r²SCAN run on alpha-B (R-3m), at 2.5 GPa (remark: without LO-TO splitting) finished: highest-frequency Γ mode without LO–TO splitting = 1208 cm^-1